Calculated properties

* BiNb₂O₆ (Pnma), neutral oxygen vacancy (V_O), O-rich chemical potentials: r²SCAN E_f 3.0 eV
* Pb4PtIr3O14 (R-3m), neutral O vacancy, O-rich: r²SCAN E_f 0.2 eV
* Gd₇Rh₁₇ (P4̄3m), neutral rhodium vacancy (V_Rh), Rh-rich chemical potentials: r²SCAN E_f 0.2 eV
* MnV2O3 (C2/m), neutral Mn vacancy, Mn-rich: r²SCAN E_f -0.1 eV
* Sc₁₈Co₈Ga₄GeSi (P4/mmm), neutral scandium vacancy (V_Sc), Sc-rich chemical potentials: r²SCAN E_f 0.4 eV
* MnV₂(PO₄)₂ (P2₁/c), neutral manganese vacancy (Vac_Mn), Mn-rich chemical potentials: r2SCAN+U E_f 1.6 eV
* RbCdAs (P6₃/mmc), neutral cadmium vacancy (V_Cd), Cd-rich chemical potentials: r²SCAN E_f 2.0 eV
* Y₅Ni₂Au₃Pb₅ (Imm2), neutral lead vacancy (V_Pb), Pb-rich chemical potentials: r²SCAN E_f 2.6 eV